crystal, symmetry, functional, result
tetragonal samarium rhenium silicide (SmRe4Si2), P42/mnm, r2SCAN, interband ε2 at 3 eV 24; interband ε2 at 5 eV 9.9
tetragonal intermetallic LaYCu4Sn4, P4mm, r2SCAN, interband ε2 at 0.5 eV 71; interband ε2 at 0.75 eV 30; interband ε2 at 1 eV 20; interband ε2 at 1.25 eV 19; interband ε2 at 1.5 eV 18; interband ε2 at 2 eV 21
tetragonal ordered BaMg1.5Zn0.5Sn2, P-4m2, r2SCAN, interband ε2 at 0.5 eV 26; interband ε2 at 0.75 eV 12; interband ε2 at 1 eV 8.3; interband ε2 at 1.25 eV 7.7; interband ε2 at 1.5 eV 11; interband ε2 at 2 eV 18
hexagonal barium lanthanum nickel silicide (BaLaNi4Si2), P-6m2, r2SCAN, interband ε2 at 3 eV 11; interband ε2 at 5 eV 6.1
tetragonal lanthanum copper phosphide (LaCu6P2), P4/mmm, r2SCAN, interband ε2 at 3 eV 11; interband ε2 at 5 eV 6.8
monoclinic intermetallic Pd2Au3Bi4, C2/m, r2SCAN, interband ε2 at 3 eV 16; interband ε2 at 5 eV 7.2
orthorhombic intermetallic Li6AuCd5, Immm, r2SCAN, interband ε2 at 0.5 eV 54; interband ε2 at 0.75 eV 29; interband ε2 at 1 eV 25; interband ε2 at 1.25 eV 24; interband ε2 at 1.5 eV 20; interband ε2 at 2 eV 12
tetragonal ordered SrAg2Ga1.5Al0.5, P-4m2, r2SCAN, interband ε2 at 0.5 eV 89; interband ε2 at 0.75 eV 38; interband ε2 at 1 eV 27; interband ε2 at 1.25 eV 22; interband ε2 at 1.5 eV 24; interband ε2 at 2 eV 12